First-principles data

| compound | case | method | remark | oxygen-17 quadrupolar coupling C_Q [MHz] |
|---|---|---|---|---|
| low-density a-InGaZnO₄ (ρ = 4.75 g/cm³) | O atom (bonded to 1 In, 1 Ga and 2 Zn; 2.71 Å from the defect) at an O vacancy holding one H (charge -1; as H on metal; the missing O was bonded to 2 In, 1 Ga and 1 Zn; nearest metals Ga at 1.7 Å, Zn at 2.6 Å, In at 2.6 Å, In at 3.0 Å and Zn at 3.4 Å) | HSE06 on r2SCAN geometries | such values missed their lab check; a learned potential made the glass; it may ionize in a larger cell; metals trap two of the electrons, and in HSE06 such forms are almost never as stable as charge +1; includes a lasting rearrangement of the glass | 2.31 |